{"compound": "Cu_4/NH-TiN(111) (full NH layer on the next N sites)", "system": "most favorable lying-down configuration", "method": "r2SCAN+rVV10", "remark": "an idealized termination", "minimum intra-cluster Cu-Cu bond length [angstrom]": 2.48, "shortest bond length to surface N [angstrom]": 1.90, "net atomic charge summed over the cluster, Bader method [e]": 2.00, "cluster net spin magnetic moment from Hirshfeld analysis [μ_B]": 0.0, "E_adh (vs. isolated cluster at its as-adsorbed geometry, positive if bound) [eV]": 3.46}